DFT results

Within HSE06, Ti2TaNbRu2Al10 in I4/mmm is found to have an enthalpy of formation of -0.38 eV/atom.
CaLa4Y in P4/mmm was studied in r2SCAN+SOC (remark: doubtful: it includes the strain energy of another functional's geometry), where its enthalpy of formation equals 0.02 eV/atom.
cubic Laves phase ZrIr2 was studied in r2SCAN+rVV10 (remark: doubtful: it includes the strain energy of another functional's geometry), where its enthalpy of formation equals -0.75 eV/atom.
Within r²SCAN, Rb2HgGeSe4 in I-4 is found to have an enthalpy of formation of -0.82 eV/atom.
A nanosheet of In4Se3S in Pm (number of layers: 1) was studied in SCAN+rVV10 (remark: doubtful: it includes the strain energy of another functional's geometry), where its enthalpy of formation equals -0.59 eV/atom.
Within SevenNet-l3i5 (machine-learned potential), BeCd2O3 in Cmc21 is found to have an enthalpy of formation of -1.56 eV/atom.
TaVMo2S6Se2 in Pm was studied in SOGGA11 (remark: doubtful: it includes the strain energy of another functional's geometry), where its enthalpy of formation equals -0.81 eV/atom.
Within r²SCAN, SrNiGeN in P4/nmm is found to have an enthalpy of formation of -0.68 eV/atom.
Within optB88-vdW, Ta2Si3C5 in Cm (remark: doubtful: it includes the strain energy of another functional's geometry) is found to have an enthalpy of formation of 0.00 eV/atom.
Within GAM, La4N2SSe2 in C2/m (remark: doubtful: it includes the strain energy of another functional's geometry) is found to have an enthalpy of formation of -1.46 eV/atom.
CuInGa3 in P21/m was studied in SevenNet-0 (machine-learned potential), where its enthalpy of formation equals -0.03 eV/atom.
AgGaTe2 in R3m was studied in r²SCAN, where its enthalpy of formation equals -0.24 eV/atom. Experimentally, AgGaTe2 (I-42d) has a formation enthalpy of -140.2 kJ/mol.